Calculated properties

a-W64Y36 was studied in DFT (r2SCAN) (remark: a learned potential made the glass; the alloy has partly unmixed; this method failed its lab check), where its overall thermal conductivity λ at 300 K equals 4.46 W m⁻¹ K⁻¹, its electronic part of the thermal conductivity (κel) at 300 K equals 4.03 W m⁻¹ K⁻¹ and its phonon thermal conductivity at 300 K equals 0.43 W m⁻¹ K⁻¹. Within r2SCAN with HSE06's shift, non-crystalline Hf0.8La0.2O1.9 (remark: a learned potential made the glass) is found to have a calculated Tauc band gap of 5.437 eV and an index of refraction (n) for 633 nm light of 2.089. non-crystalline Si0.58Y0.42OxNy (N/(N+O) = 0.27) was studied in hybrid DFT (HSE06) (remark: a learned potential made the glass), where its calculated band gap including tail states equals 4.547 eV. amorphous Mo76W24 was studied in DFT (r2SCAN) (remark: a learned potential made the glass), where its dens. equals 11.984 g/cm^3, its mean coordination number equals 12.94, its average bond distance equals 2.884 Å and its formation energy relative to the pure elements equals 0.365 eV/atom.